At the r²SCAN ΔSCF on r²SCAN+rVV10 geometries level, a surface Rh atom (bonded to H and 9 Rh, and to Si of the adsorbate; 0.1 Å above the adsorbate-free surface's top heavy atom; one of 3 alike) beside reacted SiH4 (split into SiH (on Rh) and 3 × H (on Rh)) on adsorbate-free Rh (111) facet (at a coverage of 1.01/nm²) (remark: its lab check passed, but had no case like this; other products may be lower) shows a Rh 3d5/2 core-level binding energy relative to E_F (calibrated against one experimental peak) of 307.07 eV, a ΔBE(Rh 3d5/2) vs. the substrate peak of -0.15 eV, a Rh 3d5/2 CLS in the initial-state approximation, relative to the substrate peak of -0.41 eV and a Rh 3d5/2 XPS shift due to final-state effects, measured from the substrate's own peak of 0.26 eV.